Calculated properties

| Compound | Space group | System | Method | Remark | Result |
|---|---|---|---|---|---|
| In3Fe2Mn | P4/mmm | - | TM | - | net spin moment 1.3 μ_B/atom |
| PbLi2F6 | P-31m | - | SevenNet-l3i5 (machine-learned potential) | - | compression modulus 49 GPa |
| LiSrSb | P4/nmm | - | PET-OMat-S (machine-learned potential) | without LO-TO splitting | maximum zone-center phonon frequency (no LO-TO splitting) 348 1/cm |
| YAgSe2 | P-3m1 | - | GGA-PBEsol | without LO-TO splitting | maximum zone-center phonon frequency (no LO-TO splitting) 203 1/cm |
| AlGaIn3P5 | Cm | at 4 GPa | r2SCAN meta-GGA | - | atomic volume 22 Å3/atom |
| Sn3In3Sr2BaH3 | R3 | - | PBEsol+D3(BJ) | - | enthalpy of formation -0.5 eV atom⁻¹ |
| CuIrBa2 | Amm2 | - | MACE-MPA-0 (machine-learned potential) | - | frequency of the lowest Γ-point optical mode (negative values denote imaginary frequencies) 52.40 1/cm |
| NiIr2ScB | P4/mmm | - | r2SCAN meta-GGA | - | lattice constant a 4.111 angstrom; length of lattice vector c 3.909 angstrom; density 12.54 g/cm3; ⟨dNN⟩ 2.171 angstrom |
| ZrAu2Cs2S3Se | P1 | - | AM05 | - | enthalpy of formation -0.9 eV atom⁻¹ |
| Pt2MoSe4Te2 | C2/m | - | HSE06 hybrid DFT | doubtful: it includes the strain energy of another functional's geometry | enthalpy of formation -0.3 eV atom⁻¹ |
| MgLaAgSiGe | C2221 | - | r2SCAN meta-GGA | - | mean separation ⟨d⟩ between germanium and its 5 closest neighbors 2.657 angstrom |
| Cu2Mg2Ba | I4/mmm | +0.75% uniaxial strain along [001] | SG4 | - | mean density of states in a window of roughly ±0.2 eV centred on EF 0.575 states/eV per atom; total energy per atom referenced to zero strain 0.080 meV atom⁻¹; axial stress under uniaxial loading (tensile positive) 0.278 GPa |
| Al2Mn | P4/mmm | - | rSCAN | - | mean density of states in a window of roughly ±0.2 eV centred on EF 0.424 states/eV per atom; ⟨vF⟩ 5.184 10⁵ m/s; near-EF spin polarization -24.38 %; highest spin magnetic moment among all atomic sites 2.178 μB |
| Ga2In2BAs5 | I-4m2 | +4.5% uniaxial strain along [110], other dimensions held | r2SCAN meta-GGA | without LO-TO splitting | maximum zone-center phonon frequency (no LO-TO splitting) 518 1/cm |
| AlGaInSbP4 | Pm | - | HSEsol | doubtful: the cell and its end members may not have kept one structure | InGaAl2P4–InGaSb2P4 mixing energy (Amm2 endmembers as reference) 73.46 meV atom⁻¹ |
| NiCr4AgTe8 | F-43m | - | r2SCAN meta-GGA | doubtful | mean density of states in a window of roughly ±0.4 eV centred on EF 0.409 states/eV per atom; near-EF spin polarization 36.31 %; highest spin magnetic moment among all atomic sites 3.231 μB |
| ZnPt2Ba2 | R-3m | - | r2SCAN+rVV10 | - | atomic volume 33 Å3/atom |
| Al4Ni5Hf | P4/mmm | - | r2SCAN+rVV10 | - | mean density of states in a window of roughly ±0.2 eV centred on EF 0.573 states/eV per atom |
| SnCu10Ge | C2/m | - | r2SCAN+SOC | - | atomic volume 13 Å3/atom |
| Nb3TaTi2 | Cmmm | on the lattice of Ti2TaMo3 | r2SCAN meta-GGA | without LO-TO splitting | maximum zone-center phonon frequency (no LO-TO splitting) 242 1/cm |
| SnCuPd2 | P4/mmm | - | GGA-PBEsol | - | atomic volume 15 Å3/atom |
| BeCdSSe | P3m1 | - | AK13 | - | average ε∞ 5.017; long-wavelength index of refraction (isotropic average) 2.240 |
| Sn2Au2Sr | I4/mmm | - | MACE-MPA-0 (machine-learned potential) | - | enthalpy of formation -0.5 eV atom⁻¹ |
| SnZn2BaGe | Imm2 | - | HSE06 hybrid DFT | - | mean density of states in a window of roughly ±0.2 eV centred on EF 0.215 states/eV per atom |
| Zn3Be3S5Se | P3m1 | +1% biaxial strain in the (0001) plane | r2SCAN meta-GGA | - | strain component in the direction normal to (0001) -0.475 % |
| In7PAs6 | R3m | - | GGA-PBEsol | - | frequency of the lowest Γ-point optical mode (negative values denote imaginary frequencies) 24.68 1/cm |
| In2La | Fd-3m | - | OFR2 | - | atomic volume 26 Å3/atom |
| Al4Ga2P3Sb3 | P-4m2 | - | r2SCAN meta-GGA | without LO-TO splitting | maximum zone-center phonon frequency (no LO-TO splitting) 421 1/cm |
| KPtO6I | P312 | - | GGA-PBEsol | - | static dielectric constant 7 |
| Ag2Pt5Pd | Immm | +1.6% uniaxial strain along [001], other dimensions held | WC | - | mean density of states in a window of roughly ±0.2 eV centred on EF 0.982 states/eV per atom |
| Ni3B | R-3c | - | SevenNet-l3i5 (machine-learned potential) | without LO-TO splitting | maximum zone-center phonon frequency (no LO-TO splitting) 725 1/cm |
| Al4GaSb5 | I-4 | - | GGA-PBEsol | doubtful | average ε∞ 12.83; long-wavelength index of refraction (isotropic average) 3.582 |